At the PBE0 level, the F-S pair (FO–SO) in m-hafnium oxide (remark: a level of F_O–S_O may be missing) shows a binding energy of the complex (F(O)⁺¹ + S(O)⁺² -> (F(O)–S(O))⁺³, energy cost of separating the pair) of -0.12 eV, a binding energy of the complex (F(O)⁺¹ + S(O)⁰ -> (F(O)–S(O))⁺¹, energy cost of separating the pair) of 0.29 eV and a binding energy of the complex (F(O)⁰ + S(O)⁻¹ -> (F(O)–S(O))⁻¹, energy cost of separating the pair) of 0.72 eV.
According to PBE0, Sc on Hf's site next to Si on Hf's site in HfZrO4 (Pc) (an ordered alloy) (remark: some electrons of Sc_Hf–Si_Hf(-3) may be the host's own; some electrons of Si_Hf(-2) may be the host's own) has a binding energy of the complex (Sc(Hf)⁻¹ + Si(Hf)⁻² -> (Sc(Hf)–Si(Hf))⁻³, energy cost of separating the pair) of -0.15 eV.
According to r²SCAN, the F-Sn pair (FO–SnSi) in quartz (silica) (P3₂21) (remark: the host may rearrange around F_O(0)) has a binding energy of the complex (F(O)⁰ + Sn(Si)⁰ -> (F(O)–Sn(Si))⁰, energy cost of separating the pair) of 2.28 eV.
According to PBE0, the Sn-Zn pair (SnGa–ZnGa) in monoclinic gallium oxide has a binding energy of the complex (Sn(Ga)⁺¹ + Zn(Ga)⁺¹ -> (Sn(Ga)–Zn(Ga))⁺², energy cost of separating the pair) of -0.29 eV, a binding energy of the complex (Sn(Ga)⁺¹ + Zn(Ga)⁰ -> (Sn(Ga)–Zn(Ga))⁺¹, energy cost of separating the pair) of 0.05 eV and a binding energy of the complex (Sn(Ga)⁺¹ + Zn(Ga)⁻¹ -> (Sn(Ga)–Zn(Ga))⁰, energy cost of separating the pair) of 0.48 eV.
At the HSE06 level, the Li-vacancy pair (LiZn–VIn) in IGZO (P2/m) (ordered arrangement of the alloy atoms) (remark: Li_Zn–v_In(0) can rearrange into a lower defect; the host may rearrange around Li_Zn–v_In(0); Li_Zn–v_In can rearrange into a lower defect; the host may rearrange around v_In(0)) shows a binding energy of the complex (neutral pair from neutral constituents, energy cost of separating the pair) of 0.92 eV.
According to HSE06, In on Ga's site next to interstitial F in wurtzite GaN (P63mc) (remark: In_Ga–F_i(+1) is lower with its parts further apart; In_Ga–F_i can rearrange into a lower defect; the host may rearrange around In_Ga–F_i(+1); F_i can rearrange into a lower defect) has a binding energy of the complex (In(Ga)⁰ + Fᵢ⁺¹ -> (In(Ga)–Fᵢ)⁺¹, energy cost of separating the pair) of -0.10 eV.
According to HSE06, the B-B pair (BSi–BSi) in beta-silicon nitride (P6₃/m) (remark: the host may rearrange around B_Si–B_Si(0)) has a binding energy of the complex (B(Si)⁰ + B(Si)⁰ -> (B(Si)–B(Si))⁰, energy cost of separating the pair) of 1.16 eV.
According to HSE06, Si on Ge's site next to Si on Ge's site in rutile GeO2 (P42/mnm) has a binding energy of the complex (Si(Ge)⁰ + Si(Ge)⁰ -> (Si(Ge)–Si(Ge))⁰, energy cost of separating the pair) of -0.03 eV.
At the r²SCAN level, the Hf-N pair (HfLa–NO) in hexagonal lanthanum oxide (remark: the host may rearrange around N_O(+2)) shows a binding energy of the complex (Hf(La)⁺¹ + N(O)⁺² -> (Hf(La)–N(O))⁺³, energy cost of separating the pair) of 0.67 eV.
At the PBE0 level, the C-Y pair (CAl–YAl) in alpha-alumina (remark: the host may rearrange around C_Al–Y_Al(+3)) shows a binding energy of the complex (C(Al)⁺² + Y(Al)⁺¹ -> (C(Al)–Y(Al))⁺³, energy cost of separating the pair) of 0.48 eV.
At the PBE0 level, the Li-vacancy pair (LiMg–VMg) in magnesium oxide (remark: the host may rearrange around Li_Mg–v_Mg(+1)) shows a binding energy of the complex (Li(Mg)⁰ + V(Mg)⁺¹ -> (Li(Mg)–V(Mg))⁺¹, energy cost of separating the pair) of 1.19 eV.
At the HSE06 level, Ca on Al's site next to Hf on Al's site in wurtzite AlN (P63mc) shows a binding energy of the complex (Fermi energy at the valence band edge, energy cost of separating the pair) of -0.09 eV, a binding energy of the complex (Fermi energy at mid-gap, energy cost of separating the pair) of 0.61 eV, a binding energy of the complex (Fermi energy at the conduction band edge, energy cost of separating the pair) of 0.06 eV and a binding energy of the complex (neutral pair from neutral constituents, energy cost of separating the pair) of 4.52 eV.